Zr-Cu-Pb compound Zr5CuPb3 in P63/mcm, No. 193, +0.5% biaxial strain in the (10-10) plane by DFT-PBE => theoretical band gap E_g 0.00 eV
lead calcium molybdenum oxide Pb2CaMoO6 in Fm-3m, No. 225 by DFT (r2SCAN) => theoretical band gap E_g 2.10 eV
InGaAsP in Pmm2 by DFT-PBE (remark: doubtful: the gap is so narrow that the bands may be crossed or inverted) => theoretical band gap E_g 0.08 eV
SrBi2O6 in P-31m, -3% uniaxial strain along [0001] by HSE06@PBE => theoretical band gap E_g 2.63 eV [measured: unstrained SrBi2O6 (P-31m): optical gap 2.0 eV (diffuse reflectance)]
indium aluminum arsenide InAl5As6 in P3m1, No. 156, +3.6% shear strain between [1-100] and [11-20] by HSE06@PBE => theoretical band gap E_g 1.38 eV
HfSnSSe3 in P3m1, No. 156 by DFT (r2SCAN) => theoretical band gap E_g 0.80 eV
palladium germanide Pd2Ge in P63/mmc, No. 194, on the lattice of Pd2Si by DFT (r2SCAN) => theoretical band gap E_g 0.00 eV
Mn-Fe-Pd compound MnFe6Pd in P4/mmm, No. 123 by DFT (r2SCAN) => theoretical band gap E_g 0.00 eV